With rev-vdW-DF2//r2SCAN+rVV10, we obtain for HF adsorbed on hydroxylated wurtzite ZnO(10-10), with 3.0 terminal OH, 3.0 bridging OH and 3.0 H2O per nm² (coverage 0.75 per nm², reacted: split into F (unbound) and H (on O), 1 F-H bond opened) (remark: not checked against measurements; other products may be lower) an adsorption energy of the reacted state relative to the gas-phase molecule (negative if exothermic) of -0.86 eV. With ωB97M-V//r2SCAN+rVV10, we obtain for SiMe3Cl adsorbed on hydroxylated monoclinic HfO2(001), with 7.6 bridging OH per nm² (coverage 0.95 per nm², reacted: split into SiC3H9 (on O) and Cl (on Hf), 1 Si-Cl bond opened) (remark: not checked against measurements; other products may be lower) an adsorption energy of the reacted state relative to the gas-phase molecule (negative if exothermic) of -1.53 eV. With HSE06-D3//r2SCAN+rVV10, we obtain for SiF4 on dried a-SiO2, free OH density 1.4 × 10¹⁴ cm⁻², with strained, exposed Si (coverage 0.69 per nm², reacted: split into SiF3 (on O) and F (on Si), 1 Si-F bond opened) (remark: the same calculation in r2SCAN+rVV10 missed its lab check; one small patch, and a learned potential made the glass; the surface is metastable, as it has a lower form; other products may be lower) an adsorption energy of the reacted state relative to the gas-phase molecule (negative if exothermic) of -3.42 eV. Calculations on MeSO3H adsorbed on bare β-Mo2N(001) (coverage 0.69 per nm², reacted: split into CH3SO2 (on Mo) and OH (on Mo), 1 S-O bond opened) with rev-vdW-DF2 (remark: the same calculation in r2SCAN+rVV10 missed its lab check; the surface is metastable, as it has a lower form; other products may be lower) yield an adsorption energy of the reacted state relative to the gas-phase molecule (negative if exothermic) of -4.01 eV. Calculations on SiH2 on the Si(100)-(2×1):Cl surface, one Cl on every dimer atom (coverage 0.85 per nm², reacted: SiH2Cl (with Cl from the surface, on Si)) with ωB97M-V//r2SCAN+rVV10 (remark: not checked against measurements; other products may be lower) yield an adsorption energy of the reacted state relative to the gas-phase molecule (negative if exothermic) of -2.67 eV. With r2SCAN+rVV10, we obtain for ZnEt2 adsorbed on bare RuAl(110) (coverage 1.00 per nm², reacted: split into ZnC2H5 (on Ru) and C2H5 (on Ru), 1 Zn-C bond opened) (remark: this method missed its lab check; other products may be lower) an adsorption energy of the reacted state relative to the gas-phase molecule (negative if exothermic) of -2.79 eV. Calculations on SnCl4 adsorbed on Ru(0001), with a quarter layer of O in hcp hollows (2×2) (coverage 0.99 per nm², reacted: split into SnCl3 (on O and Ru) and Cl (on Ru), 1 Sn-Cl bond opened) with rev-vdW-DF2 (remark: not checked against measurements) yield an adsorption energy of the reacted state relative to the gas-phase molecule (negative if exothermic) of -3.78 eV. With r2SCAN+rVV10, we obtain for SiH2(NEt2)2 adsorbed on bare anatase TiO2(101) (coverage 0.52 per nm², reacted: its Si on 1 O, rearranged, and in the adsorbate 1 Si-H bond opened and 1 N-H bond formed) (remark: not checked against measurements; electrons probably enter the slab's conduction band, so it's sensitive to the cell and method; other products may be lower) an adsorption energy of the reacted state relative to the gas-phase molecule (negative if exothermic) of -2.14 eV. Calculations on B2H6 adsorbed on bare Ni(111) (coverage 1.20 per nm², reacted: split into B2H5 (on Ni) and H (on Ni), 2 B-H bonds opened) with r2SCAN+rVV10 (remark: this method missed its lab check; other products may be lower) yield an adsorption energy of the reacted state relative to the gas-phase molecule (negative if exothermic) of -2.70 eV. With r2SCAN+rVV10, we obtain for NH3 on alpha-Al2O3(0001) bearing 5.1 singly coordinated OH and 5.1 bridging OH per nm² (coverage 0.73 per nm², reacted: NH4 (with H from the surface, unbound)) (remark: not checked against measurements; other products may be lower) an adsorption energy of the reacted state relative to the gas-phase molecule (negative if exothermic) of -1.87 eV. Calculations on Cl2 on the Ge(100)-(2×1):Cl surface, one Cl on every dimer atom (coverage 0.78 per nm², reacted: split into 2 × Cl (on Ge), 1 Cl-Cl bond opened) with RPBE-D3//r2SCAN+rVV10 (remark: not checked against measurements; other products may be lower) yield an adsorption energy of the reacted state relative to the gas-phase molecule (negative if exothermic) of -1.22 eV. Calculations on O2 on Si0.5Ge0.5(100) with Si–OH and Ge–H on every dimer, arranged on alternate sides of the row (coverage 0.82 per nm², reacted: 2 of its O on 1 Si, inserted into a surface bond, and in the surface 1 Si-Si bond opened) with HSE06-D3//r2SCAN+rVV10 (remark: not checked against measurements; one random arrangement of the alloy; other products may be lower) yield an adsorption energy of the reacted state relative to the gas-phase molecule (negative if exothermic) of -2.19 eV.